First-principles data

formula & system & method & remark & C 1s core-level binding energy (CLBE, from the surface's pre-adsorption vacuum level, aligned to one measured peak) [eV] \\
\hline
am-SiO$_2$ with a surface OH concentration of 4.1 per nm² & C atom (in a molecule with no bond to the surface; bonded to 2 H, C and I) of intact adsorbed EtI, coverage = 0.69/nm2 & HSE06 ΔSCF on r2SCAN+rVV10 geometries & its lab check passed, but had no case like this; one small patch, and a learned potential made the glass; the surface is metastable, as it has a lower form & 291.07 \\